crystal & space group & case & theory & remark & result \\
\hline
rhombohedral Hf3CrCo8 & R3m & - & r²SCAN & - & density of states within about 0.4 eV of the Fermi energy 0.877 states/eV per atom; spin polarization near E_F -39.48 %; largest local spin magnetic moment μ_spin 3.357 Bohr magnetons \\
rhombohedral V7Zn & R-3m & - & HSE03 & - & density of states within about 0.4 eV of the Fermi energy 0.846 states/eV per atom \\
cubic Ti3Zn3N & Fd-3m & - & r²SCAN+SOC & - & density of states within about 0.4 eV of the Fermi energy 0.683 states/eV per atom \\
monoclinic Fe7Co2PtNi4 & P2/m & substitutional Cu on the Co site (Cu_Co), 1 in 4 & GGA-PBEsol & - & density of states within about 0.4 eV of the Fermi energy 0.954 states/eV per atom; spin polarization near E_F -23.68 %; total magnetic moment per cell 46.22 Bohr magnetons; largest local spin magnetic moment μ_spin 2.659 Bohr magnetons \\
cubic Pt3In8Ga & Pm-3m & substitutional Al on the Pt site (Al_Pt), 1 in 6 & r²SCAN+rVV10 & - & density of states within about 0.4 eV of the Fermi energy 0.306 states/eV per atom \\
monoclinic Hf5Zr3Pt2Cu2 & Cm & - & GAM & - & density of states within about 0.4 eV of the Fermi energy 0.709 states/eV per atom \\
VRh & P4/mmm & Nb substituting for Rh, 1 in 16 & HSE & - & density of states within about 0.4 eV of the Fermi energy 0.540 states/eV per atom \\
tetragonal Sr2FeO3Cl & P4/nmm & substitutional N on the O site (N_O) (next to 1 Fe), 8.33% N & GGA-PBEsol & - & density of states within about 0.4 eV of the Fermi energy 0.373 states/eV per atom; spin polarization near E_F -66.14 %; total magnetic moment per cell 16.01 Bohr magnetons; largest local spin magnetic moment μ_spin 3.546 Bohr magnetons \\
cubic WFe4Zn & F-43m & - & HISS & - & density of states within about 0.4 eV of the Fermi energy 0.366 states/eV per atom; spin polarization near E_F 4.68 %; largest local spin magnetic moment μ_spin 2.831 Bohr magnetons \\
trigonal MoN & P3m1 & substitutional Ti on the Mo site (Ti_Mo), 1 in 18 & HSEsol & - & density of states within about 0.4 eV of the Fermi energy 0.411 states/eV per atom \\
α′-Ag3In & Pm-3m & - & rev-vdW-DF2 & doubtful & density of states within about 0.4 eV of the Fermi energy 0.328 states/eV per atom \\
orthorhombic Mg2Pt5Sb & Pbam & substitutional Pb on the Sb site (Pb_Sb), 1 in 4 & HSE & - & density of states within about 0.4 eV of the Fermi energy 0.253 states/eV per atom \\
orthorhombic ordered NbAs0.375P0.625 & Pmm2 & substitutional Ta on the Nb site (Ta_Nb) (site 8 of 8), 6.25% Ta & r²SCAN & - & density of states within about 0.4 eV of the Fermi energy 0.241 states/eV per atom \\
trigonal TiNbCSn & P-3m1 & neutral C-site vacancy (V_C) (next to 6 Nb), 32-atom cell & r²SCAN+SOC & - & density of states within about 0.4 eV of the Fermi energy 0.484 states/eV per atom \\
triclinic Ba3Hf3As2P4 & P-1 & - & DFT-LDA & - & density of states within about 0.4 eV of the Fermi energy 0.224 states/eV per atom \\
SrCaRu2Ge2 & P4mm & neutral Ca vacancy, 24-atom cell & LAK & - & density of states within about 0.4 eV of the Fermi energy 0.461 states/eV per atom \\
monoclinic ScGe2 & C2/c & substitutional Si on the Ge site (Si_Ge) (site 2 of 3), 1 in 32 & DFT-LDA & - & density of states within about 0.4 eV of the Fermi energy 0.419 states/eV per atom \\
ZrTa2Pt2Se10 & P-3m1 & neutral Se vacancy (site 5 of 5), 45-atom cell & rVV10 & - & density of states within about 0.4 eV of the Fermi energy 0.385 states/eV per atom \\
monoclinic Sn3Ge2Si7 & Cm & substitutional C on the Ge site (C_Ge) (next to 4 Si), 1 in 6 & HSE & doubtful: the average over energy may be far from the value at the Fermi level itself, and can even change the other way & density of states within about 0.4 eV of the Fermi energy 0.069 states/eV per atom \\
La4SnSbSe2 & P2/m & neutral La vacancy (next to 1 Sb, 3 Se and 2 Sn), 32-atom cell & AM05 & - & density of states within about 0.4 eV of the Fermi energy 0.423 states/eV per atom \\
ZnNbF6 & P312 & neutral F interstitial, 24-atom cell & r²SCAN+SOC & - & density of states within about 0.4 eV of the Fermi energy 0.631 states/eV per atom \\
Fe3Te8 & R-3 & - & GGA-PBEsol & - & density of states within about 0.4 eV of the Fermi energy 0.710 states/eV per atom; spin polarization near E_F -24.87 %; largest local spin magnetic moment μ_spin 0.466 Bohr magnetons \\
tetragonal Ba2Au3Sn4Ge & P-4m2 & neutral Au-site vacancy (V_Au) (4-fold site), 30-atom cell & SCAN+rVV10 & - & density of states within about 0.4 eV of the Fermi energy 0.390 states/eV per atom \\
trigonal Nb2WSe2Te4 & P3m1 & neutral Nb-site vacancy (V_Nb) (site 1 of 2), 36-atom cell & HSE03 & - & density of states within about 0.4 eV of the Fermi energy 0.377 states/eV per atom \\
cubic Ba2DyNbO6 & Fm-3m & - & GGA-PBEsol & doubtful & density of states within about 0.4 eV of the Fermi energy 0.455 states/eV per atom \\
orthorhombic TiGe2 & Pnma & - & r²SCAN & - & density of states within about 0.4 eV of the Fermi energy 0.311 states/eV per atom \\
tetragonal Pd9Al2Bi & P4/mmm & substitutional Ag on the Pd site (Ag_Pd) (site 1 of 4), 1 in 36 & HSE12s & - & density of states within about 0.4 eV of the Fermi energy 0.357 states/eV per atom \\
tetragonal TaPd & P4/nmm & substitutional Cd on the Ta site (Cd_Ta), 1 in 16 & GGA-PBEsol & - & density of states within about 0.4 eV of the Fermi energy 0.511 states/eV per atom \\
trigonal ZrIrAs & P31m & substitutional Ge on the As site (Ge_As) (next to 3 Ir and 6 Zr), 1 in 9 & r²SCAN+rVV10 & doubtful: the average over energy may be far from the value at the Fermi level itself, and can even change the other way & density of states within about 0.4 eV of the Fermi energy 0.562 states/eV per atom \\
tetragonal HfTaAg & P4/nmm & - & GGA-PBEsol & - & density of states within about 0.4 eV of the Fermi energy 0.794 states/eV per atom \\
orthorhombic Co2Ge & Pnma & - & GGA-PBEsol & - & density of states within about 0.4 eV of the Fermi energy 1.123 states/eV per atom; spin polarization near E_F -15.26 %; largest local spin magnetic moment μ_spin 0.506 Bohr magnetons \\
Pt2Cu & P3m1 & Ag substituting for Cu (next to 3 Cu and 9 Pt), 1 in 12 & r²SCAN & - & density of states within about 0.4 eV of the Fermi energy 0.769 states/eV per atom \\